At the r2SCAN+rVV10 with independent particles and HSE06's gap, at 420 nm level, Rb3TaO4 [Pnma] (gap: HSE06, wavelength: 420, thickness: 500) shows a refractive index n at 420 nm (below the direct band gap) of 1.71 and a refractive-index anisotropy Δn at 420 nm (when below the direct energy gap) of 0.002. At the r2SCAN+rVV10 level, ZnAlSbTe [Cc] shows a magnetization M of 0.00 Bohr magnetons per atom. At the r2SCAN with spin-orbit coupling level, Sr2GaHf2N5 [P3m1] shows an electronic band gap E_g at the r²SCAN+SOC level of 0.91 eV. According to r2SCAN+rVV10, Ba2NF [R-3m] has a modulus of rigidity (G) of 26.7 GPa and a tensile modulus of 69.1 GPa. At the r2SCAN+rVV10 level, CaBe2BN3 [Amm2] shows a mean atomic volume of 11.5 Å³/atom. According to Boltzmann equation in PET-MAD, on a structure that the potential relaxed and DFT didn't, barium chloroiodide [P-62m] (temperature: 300) has a proportion of lattice thermal conductivity due to interband phonon tunnelling at room temperature (Boltzmann transport, machine-learned interatomic potential) of 14 %, a MLIP-BTE ratio of four-phonon to total scattering for heat-conducting modes at room temperature of 11 % and a MLIP-BTE mean free path Λ_50 at 50% thermal conductivity accumulation at room temperature of 9.1 nm. According to GGA-PBEsol, BaIn3Sn [I4mm] (wavelength: 250, thickness: 10) has a yellowness (b*) of -1, a C* of 2, a solar absorptance of a flat surface of 34 %, a visible light transmittance of a film 10 nm thick of 16 %, a hyperbolic window width ΔE of 0.00 eV and a reflectance contrast between polarisations at 250 nm of 2 points. At the r²SCAN level, TcCdB4 [Pbam] shows a formation energy per atom of 0.13 eV/atom. At the r2SCAN+rVV10 level, YSeI [Pmmn] shows a formation energy per atom of -1.95 eV/atom. At the GGA-PBE level, Ti2Au2Cd5 [I4/mmm] shows a current spin polarization (I_maj − I_min)/(I_maj + I_min) of 0.0 % and a difference between the maximum and minimum plasma frequencies of 2.45 eV. According to r²SCAN, ReCoC [P63mc] has a theoretical band gap of 0.00 eV. At the r2SCAN+rVV10 level, KLiCdSe2 [P3m1] shows a mean atomic volume of 25.7 Å³/atom.